DFT results

At the DFT-HSE06 level, B on P's site in zinc-blende InP (F-43m) (neutral, 2 unpaired electrons) (remark: rough, as its electronic state depends on the k-points) shows a d(B–In) to the closest In atom of 2.33 Å, a B–In stretching force constant for the nearest In atom of 6.1 eV/Å², an interatomic distance r between B and its 2nd–4th closest In atoms of 2.37 Å and a k_stretch(B–In) for the 2nd–4th closest In atoms to B of 3.1 eV/Å².